First-principles data

According to r2SCAN+rVV10, I4/mcm Ir3Si(001) on Fm-3m CoSi2(110) has an interfacial work of separation of 5.14 J/m^2, a minimum interfacial distance of 2.32 Å and a ΔΦ (film relative to the substrate) of 0.36 eV.
At the r2SCAN+rVV10 level, the interface between Ru (0001) and Al2O3 (100) (β-gallia structure) (remark: this method failed a lab check: a work of adhesion's change between two substrates) shows an interfacial work of separation of 0.73 J/m^2, an adhesion work (no more than twice the surface energy of the metal) of 0.73 J/m^2 and an equilibrium contact angle of 141 °.